We ran TPSS on SrOs2O6 (strontium osmium oxide) in P-31m (remark: doubtful: it includes the strain energy of another functional's geometry) and found that its formation enthalpy is -1.42 eV atom⁻¹.
We ran PET-OMat-S (machine-learned potential) on Na2MnSnS4 in I-4 and found that its average volume per atom is 26.1 Å3/atom.
When AgBiSBr2 in Cmcm (constrained to the AgBiSCl2 lattice) is calculated with r2SCAN, the mean nearest-neighbour distance is 2.664 Å and the avg. NN distance at the Br site (10 neighbors) is 3.278 Å.
When ZrGe2O6 in P-31m (+6.75% shear strain between [11-20] and [0001]) is calculated with WC, the calculated smallest direct gap is 3.469 eV.